Crystal  Symmetry  Case  Functional  Result
Pb<sub>4</sub>Sn<sub>2</sub>STe<sub>5</sub>  P3m1  -  r²SCAN  unit-cell edge length a 4.511 Å; cell parameter along the c axis 22.43 Å
Mo12PtGe3  Pmmm  neutral Ge vacancy (site 2 of 2), 32-atom cell  mTASK  N(E) within ~0.4 eV of E<sub>F</sub> 0.510 states/eV per atom